Calculated properties

| Formula | System | Theory | Remark | Result |
|---|---|---|---|---|
| gaseous octafluorocyclobutane (C4F8) | C atom (bonded to 2 F and 2 C; one of 4 alike), molecule in vacuo | r2SCAN ΔSCF on r2SCAN+rVV10 geometries | - | carbon 1s ionisation energy referred to the vacuum level and calibrated against one measured line 297.10 eV; C 1s CLS relative to C coordinated to 4 H in an isolated CH4 molecule 6.26 eV; initial-state C 1s chemical shift referenced to C bonded to 4 H atoms in the free CH4 molecule 6.83 eV; C 1s final-state shift (screening part only) vs. C bonded to 4 H in CH4(g) -0.57 eV |
| gaseous FeCpH(CO)⁺ | quartet, rearranged, cation of: carbonyl(cyclopentadienyl)hydridoiron | ωB97X-D3(BJ) | - | Hirshfeld atomic charge of Fe 0.35 e; Hirshfeld spin population ρ_spin(Fe) 2.94 |
| amorphous indium gallium zinc oxide with an atomic ratio of In:Ga:Zn = 2:2:1 | O atom (bonded to 2 In, 1 Ga and 1 Zn; 2.66 Å from the defect) at interstitial H (charge -1; as H on metal; nearest metals In at 1.7 Å, Ga at 2.5 Å, Ga at 2.6 Å, Ga at 3.3 Å and Ga at 3.3 Å) | LAK on r2SCAN geometries | such values missed their lab check; a learned potential made the glass; the structure isn't a minimum in HSE06; usually not the lowest form at this charge | oxygen-17 quadrupolar coupling C_Q -2.28 MHz |
| a 4-atom Nb cluster on W(110) | unreacted with the surface | RPBE | the same calculation in r2SCAN+rVV10 missed its lab check | energy of the heaped or upright form less the flat-lying form 2.42 eV |